Simulation summary

[r2SCAN] tetragonal BaCu₂As₂ (No. 139): line resistivity at 8 nm linewidth and 300 K (square cross-section, r2SCAN) = 51.6 micro-ohm cm
[r2SCAN] tetragonal SrCu₄P₃ (No. 123): line resistivity at 8 nm linewidth and 300 K (square cross-section, r2SCAN) = 40.8 micro-ohm cm
[r2SCAN] monoclinic TaV₂C (No. 12): line resistivity at 8 nm linewidth and 300 K (square cross-section, r2SCAN) = 27.3 micro-ohm cm
[r2SCAN] trigonal ScPt₂In₂ (No. 164): line resistivity at 8 nm linewidth and 300 K (square cross-section, r2SCAN) = 16.2 micro-ohm cm
[r2SCAN] monoclinic Ta₄Ga₂C (No. 12): line resistivity at 8 nm linewidth and 300 K (square cross-section, r2SCAN) = 24.9 micro-ohm cm
[r2SCAN] TiNb4Mo3 (Pmmm): line resistivity at 8 nm linewidth and 300 K (square cross-section, r2SCAN) = 21.1 micro-ohm cm
[r2SCAN] hexagonal Ti₂InC (No. 194): line resistivity at 8 nm linewidth and 300 K (square cross-section, r2SCAN) = 18.1 micro-ohm cm
[r2SCAN] monoclinic Hf₃ZrN (No. 6): line resistivity at 8 nm linewidth and 300 K (square cross-section, r2SCAN) = 48.7 micro-ohm cm
[r2SCAN] trigonal La₄P₂Br₃ (No. 164): line resistivity at 8 nm linewidth and 300 K (square cross-section, r2SCAN) = 62.9 micro-ohm cm
[r2SCAN] orthorhombic Hf₅ZnSnSb₂ (No. 63): line resistivity at 8 nm linewidth and 300 K (square cross-section, r2SCAN) = 27.4 micro-ohm cm
[r2SCAN] orthorhombic Ca₂GaSi₃ (No. 44): line resistivity at 8 nm linewidth and 300 K (square cross-section, r2SCAN) = 36.2 micro-ohm cm
[r2SCAN] cubic V₂MoRu (No. 225): line resistivity at 8 nm linewidth and 300 K (square cross-section, r2SCAN) = 34.7 micro-ohm cm
[r2SCAN] Ba2Pt (R-3m): line resistivity at 8 nm linewidth and 300 K (square cross-section, r2SCAN) = 55.5 micro-ohm cm
[r2SCAN] orthorhombic Ir₂HfSi (No. 62): line resistivity at 8 nm linewidth and 300 K (square cross-section, r2SCAN) = 86.7 micro-ohm cm
[r2SCAN] monoclinic Y₃Ag₄Sn₄ (No. 12): line resistivity at 8 nm linewidth and 300 K (square cross-section, r2SCAN) = 37.1 micro-ohm cm